Simulation summary

[DFT-HSE06] Na3H2At in I4/mmm, no. 139: calculated direct gap Eg,dir = 4.499 eV
[DFT-HSE06] In2AlGaSe6 in P1, no. 1, under an applied pressure of 8 GPa: calculated direct gap Eg,dir = 2.014 eV
[HSE12] HgZn3STe3 in P3m1: calculated direct gap Eg,dir = 0.803 eV
[DD-RSH-CAM] Al2BP3 in P3m1, +3% uniaxial strain along [0001]: calculated direct gap Eg,dir = 2.071 eV
[HSE06+D3(BJ)] IO2F in Cc, no. 9, ε_biax = +3% in the (010) plane, all other strains zero (remark: doubtful: it relaxed to a cell whose proportions differ from the given one's by over 8%): calculated direct gap Eg,dir = 4.386 eV, elastic strain energy = 4.005 meV per atom, mean in-plane stress σ∥ (positive = tensile) = 1.226 GPa
[DFT-PBEsol] GaAl2PAs2 in I-4m2, no. 119, ε_[001] = -1%, uniaxial: calculated direct gap Eg,dir = 1.319 eV
[DFT-HSE06] PoO2 in Fm-3m, no. 225, +3% isotropic strain within the (001) plane: calculated direct gap Eg,dir = 3.409 eV, elastic strain energy = 30.04 meV per atom, mean in-plane stress σ∥ (positive = tensile) = 11.59 GPa
[r2SCAN+SOC] AuAgCl6 in P312, no. 149: calculated direct gap Eg,dir = 0.366 eV